Simulation summary

Q: What does WC give for SrCa2Zn5Ga4 (C2) (remark: doubtful: it includes the strain energy of another functional's geometry)?
A: The energy of mixing ΔE_mix (reference states: SrCa2Zn9 and SrCa2Ga9, both in space group R-3m) is -35.40 meV per atom.